Calculated properties

compound & space group & theory & result \\
\hline
Sc$_6$RuIn$_2$ & #189 & r2SCAN & imaginary part of the dielectric constant due to interband transitions at 3 eV 13; imaginary part of the dielectric constant due to interband transitions at 5 eV 7.0 \\
Y$_3$WO$_6$(BO$_3$) & #173 & r2SCAN & EFG V$_{zz}$ (Y) -7.98 ×10²¹ V/m²; EFG asymmetry parameter η at the Y site 0.34; EFG V$_{zz}$ (W) -25.5 ×10²¹ V/m²; EFG asymmetry parameter η at the W site 0.00; EFG V$_{zz}$ (B) 2.76 ×10²¹ V/m²; EFG asymmetry parameter η at the B site 0.00 \\
trigonal Bi$_2$Ge$_2$Te$_5$ & - & r²SCAN+rVV10 & volume 31.1 Å³ per atom \\
LaGe & #62 & r2SCAN & formation enthalpy -0.93 eV per atom \\